AuAg<sub>3</sub>, (0001) film, about 7 Å thick, with In for the outermost Ag by PBEsol (remark: doubtful) → N(E) within ~0.2 eV of E<sub>F</sub> 0.412 states/eV per atom
Hf3Ti3N4O6 [Amm2], neutral Hf-on-Ti antisite (next to 2 N and 4 O), 48-atom cell by r2SCAN → average outward relaxation of the first-neighbor shell around the defect 0.075 Å, largest displacement of a host atom 0.123 Å
SrAg2, (110) film, about 8 Å thick, with Zn for the outermost Ag by PBEsol → E<sub>vac</sub> − E<sub>F</sub> 3.18 eV
hexagonal Rb<sub>3</sub>As [P6<sub>3</sub>/mmc], arsenic-site germanium (Ge<sub>As</sub>), 1 in 6 by r2SCAN → energy of substitution 2.25 eV
monoclinic W<sub>6</sub>C<sub>5</sub> [C2/m], (110) surface plane, 4.4 Å film by r2SCAN → N(E) within ~0.2 eV of E<sub>F</sub> 0.491 states/eV per atom
cubic TiSi [Fm-3m], (110) surface plane, 8.9 Å film by PBE → N(E) within ~0.2 eV of E<sub>F</sub> 0.676 states/eV per atom
WN [P63mc], (10-10) surface, 7.6 Å film by PBE → N(E) within ~0.4 eV of E<sub>F</sub> 0.587 states/eV per atom
triclinic Bi<sub>2</sub>V<sub>2</sub>O<sub>7</sub>Cl [P1], middle pair by r2SCAN → calculated widest DOS gap near the Fermi level E<sub>F</sub> 1.454 eV, calculated gap between the highest occupied and lowest unoccupied levels 1.133 eV
rhombohedral ordered In<sub>0.8</sub>Al<sub>0.2</sub>P<sub>0.6</sub>As<sub>0.4</sub> [R3m], (11-20) surface plane, 6.2 Å film by PBEsol → EA 4.70 eV
tetragonal Li<sub>2</sub>ScInO<sub>4</sub> [I-4m2], (100) surface plane, 10.6 Å film by PBEsol → surface energy 0.87 J m⁻²
orthorhombic IrSn<sub>4</sub> [Ccce], (001) surface plane, 6.3 Å film by rev-vdW-DF2 (remark: doubtful) → N(E) within ~0.2 eV of E<sub>F</sub> 0.879 states/eV per atom
orthorhombic PtCuAl [Ima2] by PBE → ΔE<sub>f</sub> -0.45 eV per atom
orthorhombic Ta<sub>2</sub>VC<sub>3</sub> [Immm], (001) surface plane, 18.3 Å film by PET-MAD-S 1.6 (machine-learned potential) → surface energy 3.61 J m⁻²
rhombohedral Co<sub>3</sub>IrSi<sub>4</sub> [R3] by PBE → lattice constant a 6.414 Å, lattice constant c 7.876 Å
rhombohedral ordered LiZnP<sub>0.5</sub>As<sub>0.5</sub> [R3m], neutral vacancy on the lithium sublattice (V<sub>Li</sub>) (10-fold site), under +1.2% of biaxial strain in the (0001) plane ({111} on the underlying cubic axes), 24-atom cell by PBE → calculated widest DOS gap near the Fermi level E<sub>F</sub> 0.849 eV, calculated gap between the highest occupied and lowest unoccupied levels 0.000 eV
antifluorite Li<sub>2</sub>O, (111) surface plane, 10.6 Å film by MACE-MPA-0 (machine-learned potential) → surface energy 0.43 J m⁻²